monoclinic Tl2Ce2NpS6 [C2/m]; HSE; theoretical E_gap 2.0 eV
triclinic K4In2S5 [P-1]; r2SCAN+rVV10; theoretical smallest valence-to-conduction band separation at the same k-point 2.59 eV
monoclinic Li2BiNpSe4 [P2/m]; r²SCAN; site-resolved magnetic moment (Np) 3.73 μB
Mg8Au3Sn2 [Cmmm]; r²SCAN; mean atomic volume 22 Å^3/atom
monoclinic Y2S3 [C2/c]; r²SCAN; non-SOC r2SCAN band gap 2.14 eV [experimental value: Y2S3 (monoclinic, P21/m): band gap 2.58 eV]
monoclinic SrLaAgTe3 [P21/m]; r2SCAN + SOC; r²SCAN bandgap including SOC 0.91 eV
FeTiTe [F-43m]; r²SCAN; bulk modulus divided by modulus of rigidity 1.89; longitudinal sound velocity 5.90 km/s; transverse speed of sound 3.28 km/s; average speed of sound 3.66 km/s; T_Debye 427 K; minimum lattice thermal conductivity κ_min 1.1 W/m-K
monoclinic BaPt2SnBi [P21/m]; r2SCAN+rVV10; theoretical band gap including spin-orbit coupling 0.00 eV
Cs2PbS2 [P21/c]; HSE; theoretical smallest valence-to-conduction band separation at the same k-point 2.43 eV; theoretical band gap including spin-orbit coupling 2.24 eV; theoretical smallest direct gap including spin–orbit coupling (SOC) 2.24 eV
cubic LaYRhZn [F-43m]; r²SCAN; 450 nm reflectance 45 %; 550 nm reflectance 39 %; 633 nm reflectance 42 %; 650 nm reflectance 45 %
hexagonal HfNbNi6 [P-6m2]; r²SCAN; formation energy -0.4 eV atom⁻¹
SrOsO3 [C2/m]; r²SCAN; net spin moment 0.0 μB/atom
Ni2RuAl3 [P4/mmm]; r²SCAN; ε2 at 3 eV excluding the intraband (Drude) term 7.3; ε2 at 5 eV excluding the intraband (Drude) term 8.1
Cu3Pt3Te8 [R-3m]; r2SCAN+rVV10; unscreened intraband plasma energy 2.80 eV; unscreened plasma energy (minimum over polarisation directions) 2.51 eV; lowest-energy plasmon 17.41 eV; solar absorptivity of the opaque material 50 %; daylight transmission at 10 nm thickness 27 %; bandwidth of hyperbolic dispersion 0.00 eV
monoclinic RbAg3Se2 [C2/m]; r²SCAN; number of 4p electrons per rubidium atom in filled states 6.0; band center ε_4p − E_VBM of occupied Rb states -11.35 eV; number of 4d electrons per silver atom in filled states 9.8; band center ε_4d − E_VBM of occupied Ag states -3.98 eV; number of 4p electrons per selenium atom in filled states 5.0; band center ε_4p − E_VBM of occupied Se states -2.53 eV
hexagonal ReOs3 [P63/mmc]; r²SCAN; formation energy -0.1 eV atom⁻¹
tetragonal Rb4CuCd3F12 [I4/mmm]; r²SCAN; valence-band effective DOS at 300 K 7.8e+19 per cm³; energy separation to the next valence band of the same spin 0.89 eV; energy separation between the spin-up and spin-down valence-band maxima 0.61 eV
Pb2HgO2BrCl [Cm]; r²SCAN; electron effective mass me* at 14° from c 0.92 mₑ; electron mass transverse to that direction 0.52 mₑ
RbBiIn2Br6 [R3]; r2SCAN+rVV10; energy separation between the two highest valence bands 0.21 eV
Hf3Fe4Al [P4/mmm]; r²SCAN; resistivity–mean free path product along the worst axis 99.1 ×10⁻¹⁶ Ω m²
tetragonal CaHf2Pt2 [I4/mmm]; r²SCAN; modulus of elasticity in shear 41.9 GPa; Young modulus 112 GPa; Poisson's ratio ν 0.34; theoretical density 11.6 g/cm3; bulk modulus of elasticity 118 GPa; AU 0.28
monoclinic C13H9ClFNO [Cc]; r2SCAN+rVV10; formation energy -0.2 eV atom⁻¹
orthorhombic Ca3Zn6Sn5 [Pmmn]; r²SCAN; DOS at EF 0.29 per eV per atom
C5H6IN3O2 [P212121]; r2SCAN+rVV10; E above hull 359 meV per atom; E_coh 4.51 eV atom⁻¹; theoretical density 2.19 g/cm3; formation energy with SOC -0.150 eV atom⁻¹